Computed values

Task: estimate the PET-OMAD-S (machine-learned potential) result for ScAlN2 [R-3m, No. 166] (remark: without LO-TO splitting).
Answer: highest zone-center phonon 675 cm⁻¹

Task: estimate the r2SCAN+D3(BJ) result for Sb3AsNb4O16 [P1].
Answer: hole mass (harmonic mean over directions) 1.624 m_e

Q: What does GGA-PBEsol give for BaLa2Hg3 [P4/mmm, No. 123]?
A: The formation energy is -0.55 eV per atom.

Q: What does GGA-PBEsol give for MgPt5 [Cmmm]?
A: The formation energy is -0.39 eV per atom.

Q: What does GGA-PBEsol give for YRu2P2 [I4/mmm, No. 139] (+3.38% shear strain between [100] and [001]) (remark: without LO-TO splitting)?
A: The highest zone-center phonon is 437 cm⁻¹.

Q: What does rVV10 give for HfSn3SSe7 [P3m1, No. 156] (+2.4% biaxial strain in the (0001) plane)?
A: The theoretical smallest direct gap is 0.308 eV.

Q: What does DFT-LDA give for RbKAu2C4 [P-4m2, No. 115]?
A: The formation energy is 0.33 eV per atom.

Task: estimate the HISS result for SnSiGe2 [C2/m, No. 12].
Answer: theoretical band gap 0.83 eV

Task: estimate the EAM (force field) result for Pd7Ni [Fm-3m, No. 225].
Answer: volume 14.4 Å³ per atom

Task: estimate the MACE-MPA-0 (machine-learned potential) result for LaZr2CoIr [Cmcm, No. 63].
Answer: bulk modulus 102 GPa

Task: estimate the optPBE-vdW result for Ca4Pd4ZnAg [C2/m, No. 12].
Answer: volume 22.1 Å³ per atom

Q: What does N12 give for ZrScPd4Zn6 [I4mm, No. 107]?
A: The density of states within about 0.4 eV of the Fermi level is 0.558 states/eV per atom.